Q: What does DFT-HSE06 give for Ga3N2P (P3m1)?
A: The near-Fermi-level density of states (DOS, window half-width ≈ 0.2 eV) is 0.043 states/eV per atom.

Q: What does r²SCAN+D4 give for Se_{Br} in orthorhombic K3F2Br (Immm, No. 71) (1 in every 5 substituted)?
A: The calculated width of the largest electronic gap close to E_F is 3.481 eV and the calculated ε(lowest unoccupied) − ε(highest occupied) is 0.754 eV.

Task: estimate the r²SCAN+D3(BJ) result for neutral Cu_{i} in tetragonal Ti4Pt4GeSi3 (I-42m, No. 121) (24 atoms per supercell, pure elements as reference).
Answer: energy of formation 1.57 eV

Task: estimate the SCAN result for neutral Mg_{i} in rhombohedral Ba2Mg3Al (R-3m, No. 166) (24 atoms per supercell).
Answer: near-Fermi-level density of states (DOS, window half-width ≈ 0.4 eV) 0.673 states/eV per atom

Task: estimate the DFT-PBEsol result for the monoclinic InGaBi2(110) surface (C2/m, No. 12) (4.3-Å-thick slab).
Answer: mean nearest-neighbor separation 2.827 Å, vertical distance between the film's topmost and bottommost nuclei 3.691 Å and shortest interatomic contact 2.775 Å

Task: estimate the MACE-MPA-0 (machine-learned potential) result for orthorhombic Ni10AlIn5 (Immm, No. 71).
Answer: heat of formation -0.14 eV/atom

Q: What does BEEF-vdW give for Pd substituting for Si in YSi2 (P6/mmm) (1 in 16)?
A: The energy of substitution is -2.68 eV.

Q: What does r²SCAN+rVV10 give for a sheet of W2N3 (P63/mmc) (1 layer)?
A: The near-Fermi-level density of states (DOS, window half-width ≈ 0.2 eV) is 0.363 states/eV per atom.